DFT results

| Compound | System | Theory | Remark | C_Q(²H) [MHz] | Quadrupolar asymmetry parameter ηQ |
|---|---|---|---|---|---|
| amorphous InGaZnO₄ with a low mass density of 5.24 g cm⁻³ | H atom (of a hydroxyl; nearest O at 0.975 and 2.34 Å; its O has Ga at 1.89 Å (which has 4 O), In at 2.31 Å (4 O)) at interstitial H (charge -1; as a hydroxyl; nearest metals Ga at 2.5 Å, In at 2.8 Å, Zn at 3.1 Å, Ga at 3.2 Å and Zn at 5.4 Å) | DFT (r2SCAN) | such values missed their lab check, which had only other elements; a learned potential made the glass; it may ionize in a larger cell; metals trap two of the electrons, and in HSE06 such forms are almost never as stable as charge +1; includes a lasting rearrangement of the glass | 0.271 | 0.04 |